The (100) surface of orthorhombic ordered AlP0.8As0.2 (Imm2) (5.8 Å thin film) was studied in r2SCAN, where its mean distance to the nearest neighbour equals 2.343 Å, its distance between the film's outermost nuclei equals 4.435 Å and its shortest distance between two atoms equals 2.312 Å.
A nanosheet of rhombohedral SnBiSbTe4 (R3m) (thickness 1 layer) was studied in rev-vdW-DF2, where its mean distance to the nearest neighbour equals 3.092 Å, its height between the outermost atoms equals 11.24 Å and its lattice constant a equals 4.375 Å.
Within PBEsol, the (010) surface of orthorhombic Zn2NCl (Pna21) (7.3 Å thin film) is found to have a mean distance to the nearest neighbour of 1.954 Å, a distance between the film's outermost nuclei of 5.884 Å and a shortest distance between two atoms of 1.814 Å.
Within PBE, the (11-20) surface of KAgIn2Se2 (P-3m1) (4.1 Å film) is found to have a mean distance to the nearest neighbour of 2.759 Å, a distance between the film's outermost nuclei of 2.579 Å and a shortest distance between two atoms of 2.643 Å.
Within LDA, a (100)-oriented film of vanadium(IV) oxide (about 11 Å thick, with sulfur in place of the outermost oxygen) is found to have a mean distance to the nearest neighbour of 1.882 Å, a height between the outermost atoms of 12.10 Å and a distance from a replaced site to the nearest atom of the rest of the film of 2.233 Å.
Within PBE, the (010) surface of CaV2O6 (C2/m) (7.3 Å film) is found to have a mean distance to the nearest neighbour of 1.764 Å, a distance between the film's outermost nuclei of 6.060 Å and a shortest distance between two atoms of 1.645 Å.
The (100) surface of orthorhombic germanium(II) telluride (Pnma) (18.0 Å thin film) was studied in PBE, where its mean distance to the nearest neighbour equals 2.789 Å, its distance between the film's outermost nuclei equals 15.34 Å and its shortest distance between two atoms equals 2.761 Å.
Within r2SCAN, the (001) surface of CaI2 (Pnnm) (4.5 Å film) is found to have a mean distance to the nearest neighbour of 3.036 Å, a distance between the film's outermost nuclei of 3.110 Å and a shortest distance between two atoms of 3.036 Å.
The (0001) surface of hexagonal ReRu3 (P63/mmc) (4.3 Å thin film) was studied in PBE, where its mean distance to the nearest neighbour equals 2.515 Å, its distance between the film's outermost nuclei equals 2.011 Å and its shortest distance between two atoms equals 2.515 Å.
The (11-20) surface of Nb2SC MAX phase (P63/mmc) (8.2 Å thin film) was studied in PBEsol, where its mean distance to the nearest neighbour equals 2.233 Å, its distance between the film's outermost nuclei equals 6.987 Å and its shortest distance between two atoms equals 2.104 Å.
Within LDA, the (100) surface of tetragonal tetrapalladium sulfide (P-421c) (10.1 Å thin film) is found to have a mean distance to the nearest neighbour of 2.291 Å, a distance between the film's outermost nuclei of 8.908 Å and a shortest distance between two atoms of 2.232 Å.
Within PBE, the (110) surface of cubic cobalt metal (Fm-3m) (12.4 Å thin film) is found to have a mean distance to the nearest neighbour of 2.419 Å, a distance between the film's outermost nuclei of 10.94 Å and a shortest distance between two atoms of 2.363 Å.
Within rev-vdW-DF2, a sheet of 2H-WS2 (P63/mmc) (2 layers) is found to have a mean distance to the nearest neighbour of 2.417 Å, a height between the outermost atoms of 9.378 Å and a mean spacing of the layers of 6.223 Å.
The (100) surface of monoclinic Mg4PdZn (C2/m) (10.1 Å thin film) was studied in PBE, where its mean distance to the nearest neighbour equals 2.775 Å, its distance between the film's outermost nuclei equals 8.228 Å and its shortest distance between two atoms equals 2.750 Å.
The (11-20) surface of rhombohedral ordered Zr0.5Ti0.5N (R-3m) (9.3 Å thin film) was studied in LDA, where its mean distance to the nearest neighbour equals 2.073 Å, its distance between the film's outermost nuclei equals 7.604 Å and its shortest distance between two atoms equals 1.959 Å.
Within PBE, the (10-10) surface of Li2MgAg4Zn (R-3m) (6.6 Å film) is found to have a mean distance to the nearest neighbour of 2.681 Å, a distance between the film's outermost nuclei of 5.849 Å and a shortest distance between two atoms of 2.535 Å.
Within r2SCAN+D3(BJ), a nanosheet of 1T-vanadium(IV) sulfide (2L) is found to have a mean distance to the nearest neighbour of 2.336 Å, a height between the outermost atoms of 8.711 Å and a mean spacing of the layers of 5.807 Å.
The (010) surface of Rb2Cs2Se3S3 (Cm) (11.9 Å film) was studied in PBE, where its mean distance to the nearest neighbour equals 2.715 Å, its distance between the film's outermost nuclei equals 11.70 Å and its shortest distance between two atoms equals 2.081 Å.
Within PBEsol, the (100) surface of orthorhombic ordered Hf0.5Ti0.5Si (Pmn21) (5.5 Å thin film) is found to have a mean distance to the nearest neighbour of 2.476 Å, a distance between the film's outermost nuclei of 3.922 Å and a shortest distance between two atoms of 2.383 Å.
Within PBEsol, the (111) surface of L12 hafnium trialuminide (7.0 Å thin film) is found to have a mean distance to the nearest neighbour of 2.819 Å, a distance between the film's outermost nuclei of 5.058 Å and a shortest distance between two atoms of 2.761 Å.
A nanosheet of monoclinic ordered Mo0.5W0.5Se2 (C2/m) (2L) was studied in PBE+D3(BJ), where its mean distance to the nearest neighbour equals 2.531 Å, its height between the outermost atoms equals 9.751 Å and its mean spacing of the layers equals 6.391 Å.
Within PBE+D3(BJ), a nanosheet of monoclinic ordered W0.5Mo0.5S2 (Pm) (3L) is found to have a mean distance to the nearest neighbour of 2.403 Å, a height between the outermost atoms of 15.22 Å and a mean spacing of the layers of 6.039 Å.
Within PBE+D3(BJ), a nanosheet of trigonal ZrSn3Se8 (P-3m1) (thickness 1 layer) is found to have a mean distance to the nearest neighbour of 2.712 Å, a height between the outermost atoms of 3.230 Å and a lattice constant a of 7.613 Å.
A nanosheet of hexagonal ordered AlSe0.5S0.5 (P63mc) (2L) was studied in PBE+D3(BJ), where its mean distance to the nearest neighbour equals 2.385 Å, its height between the outermost atoms equals 12.85 Å and its mean spacing of the layers equals 8.028 Å.
The (010) surface of monoclinic CaPbF4 (P21/m) (7.5 Å thin film) was studied in PBEsol, where its mean distance to the nearest neighbour equals 2.266 Å, its distance between the film's outermost nuclei equals 6.061 Å and its shortest distance between two atoms equals 2.209 Å.
The (11-20) surface of rhombohedral ordered Cs0.5Rb0.5F (R-3m) (8.4 Å thin film) was studied in PBE, where its mean distance to the nearest neighbour equals 2.755 Å, its distance between the film's outermost nuclei equals 6.450 Å and its shortest distance between two atoms equals 2.707 Å.
The (110) surface of tetragonal TiRhCoAl (P4mm) (8.5 Å thin film) was studied in PBEsol, where its mean distance to the nearest neighbour equals 2.457 Å, its distance between the film's outermost nuclei equals 6.559 Å and its shortest distance between two atoms equals 2.313 Å.
Within PBE+D3(BJ), a sheet of In6Te3Se2S (Cm) (2 layers) is found to have a mean distance to the nearest neighbour of 2.708 Å, a height between the outermost atoms of 14.01 Å and a mean spacing of the layers of 8.482 Å.
Within PBEsol, the (010) surface of orthorhombic ordered NbAs0.5P0.5 (Imm2) (3.4 Å thin film) is found to have a mean distance to the nearest neighbour of 2.430 Å, a distance between the film's outermost nuclei of 4.782 Å and a shortest distance between two atoms of 2.394 Å.
The (001) surface of V4GaS8 (F-43m) (9.6 Å film) was studied in PBEsol, where its mean distance to the nearest neighbour equals 2.262 Å, its distance between the film's outermost nuclei equals 7.474 Å and its shortest distance between two atoms equals 2.195 Å.
The (001) surface of clinopyroxene magnesium metagermanate (5.1 Å thin film) was studied in PBE, where its mean distance to the nearest neighbour equals 1.813 Å, its distance between the film's outermost nuclei equals 4.455 Å and its shortest distance between two atoms equals 1.713 Å.
The (11-20) surface of hexagonal GaVC2 (P63mc) (4.9 Å thin film) was studied in PBEsol, where its mean distance to the nearest neighbour equals 1.865 Å, its distance between the film's outermost nuclei equals 3.278 Å and its shortest distance between two atoms equals 1.771 Å.